First-principles data

formula & symmetry & case & method & Seebeck coefficient at 600 K and a carrier concentration of 1e+18 cm⁻³ [uV/K] & Seebeck coefficient at 600 K and a carrier concentration of 1e+19 cm⁻³ [uV/K] & Seebeck coefficient at 600 K and a carrier concentration of 1e+20 cm⁻³ [uV/K] & Seebeck coefficient at 600 K and a carrier concentration of 1e+21 cm⁻³ [uV/K] \\
\hline
rubidium hexaiodoplatinate (Rb$_{2}$PtI$_{6}$) & No. 225 & mobile electrons & HSE06 + spin-orbit coupling & -540 & -343 & -161 & -42 \\
vacancy-ordered double perovskite cesium hexachlorostannate & - & p-type carriers & HSE06 + spin-orbit coupling & 795 & 597 & 398 & 203 \\